| Crystal | Space group | System | Theory | Remark | Substitution energy [eV] |
|---|---|---|---|---|---|
| SiGe | P-6m2 | Al substituting for Si (next to 4 Si), 1 in 36 | MACE-MPA-0 (machine-learned potential) | - | 0.45 |
| KLiTaNbO6 | R3 | Ba substituting for K, 1 in 4 | PET-OMat-S+D3(BJ) (machine-learned potential) | - | -1.88 |
| ordered MoS₁.₅Se₀.₅ | P3m1 | substitutional chlorine impurity at the sulfur site (site 3 of 3), on 1 of 12 sublattice sites | LDA | doubtful: it includes the strain energy of another functional's geometry | 1.13 |
| sinoite (disilicon dinitride oxide) | - | substitutional sulfur impurity at the nitrogen site, on 1 of 12 sublattice sites | GGA-PBE | doubtful: it includes the strain energy of another functional's geometry | 4.73 |
| PdPb₂ | I4/mcm | substitutional platinum impurity at the palladium site, on 1 of 8 sublattice sites | r²SCAN | doubtful: it includes the strain energy of another functional's geometry | 0.11 |
| 6H-SiC | P63mc | Al substituting for Si (site 2 of 3), 1 in 24 | GGA-PBE | - | 1.63 |
| Sr₂Sc₂CAs₂ | P-6m2 | substitutional germanium impurity at the carbon site, on 1 of 4 sublattice sites | LDA | doubtful: it includes the strain energy of another functional's geometry | -1.64 |
| InAl₂As₃ | P3m1 | substitutional zinc impurity at the aluminum site (site 2 of 2), on 1 of 8 sublattice sites | PW91 | doubtful: it includes the strain energy of another functional's geometry | 1.05 |
| ordered Hf₁.₅Ti₁.₅CN₂ | Cm | substitutional tin impurity at the titanium site (next to 1 C and 5 N), on 1 of 9 sublattice sites | GGA-PBEsol | - | 5.95 |
| Co₃NiSi₈ | Pmmm | substitutional platinum impurity at the cobalt site (site 2 of 2), on 1 of 6 sublattice sites | revTPSS | doubtful: it includes the strain energy of another functional's geometry | 0.38 |
| ditantalum pentoxide | Cmmm | substitutional tin impurity at the tantalum site, on 1 of 8 sublattice sites | LDA | doubtful | 6.29 |
| NiCoSi₄ | R-3m | substitutional copper impurity at the nickel site, on 1 of 4 sublattice sites | PET-OMat-S (machine-learned potential) | - | 1.52 |
| RuPt | P4/mmm | substitutional iridium impurity at the ruthenium site, -1.6% biaxial strain in the (001) plane, 1/16 doping | GGA-PBEsol | - | 0.07 |
| SnSSe | P2/m | substitutional iodine impurity at the selenium site, on 1 of 8 sublattice sites | PBE+D3(BJ) | - | -0.06 |
| famatinite-type Cu₃SbSe₄ | - | substitutional germanium impurity at the antimony site, on 1 of 4 sublattice sites | PET-MAD-S 1.6 (machine-learned potential) | - | -0.69 |
| Ti₂MoSi₆ | C222 | substitutional tungsten impurity at the molybdenum site, on 1 of 4 sublattice sites | r2SCAN+SOC | doubtful: it includes the strain energy of another functional's geometry | 0.47 |
| Hf₂CSn MAX phase | - | substitutional oxygen impurity at the carbon site, on 1 of 8 sublattice sites | GGA-PBEsol | doubtful | -2.43 |
| ordered Ta₀.₅Nb₀.₅WS₄ | P1 | substitutional molybdenum impurity at the tungsten site (site 2 of 2), on 1 of 4 sublattice sites | PBE+D3(BJ) | - | -0.17 |
| ordered W₀.₅Mo₀.₅Se₁.₅Te₀.₅ | P3m1 | substitutional bismuth impurity at the molybdenum site, on 1 of 4 sublattice sites | optB88-vdW | doubtful: it includes the strain energy of another functional's geometry | 4.21 |
| rutile-type osmium(IV) oxide | - | substitutional tantalum impurity at the osmium site, on 1 of 8 sublattice sites | PET-MAD-S 1.6 (machine-learned potential) | - | -5.13 |
| platinum | Fm-3m | gold substitutional, on 1 of 27 sublattice sites | MACE-MPA-0 (machine-learned potential) | - | 0.30 |
| FeSi-type cobalt monosilicide | - | substitutional zinc impurity at the silicon site, on 1 of 16 sublattice sites | PET-OMat-S+D3(BJ) (machine-learned potential) | - | 1.25 |
| ordered Cd₀.₅Zn₀.₅O | P3m1 | substitutional copper impurity at the zinc site (site 2 of 2), on 1 of 8 sublattice sites | GGA-PBE | - | 2.42 |
| monoclinic caustic soda | - | substitutional strontium impurity at the sodium site, on 1 of 16 sublattice sites | r2SCAN+D4 | - | -0.68 |